First-principles data

When a vacant cadmium site neighboring bromine incorporated on the tellurium sublattice in cubic CdTe (charge -1, atom: Cd with 3 Te at 2.82 Å and 1 Br at 2.84 Å, 2.8 Å from the defect) is calculated with HSE06 ΔSCF on r2SCAN geometries (remark: such values missed their lab check, which had only other elements), the Cd 3d core-level binding energy shift from the defect-free crystal is 0.06 eV.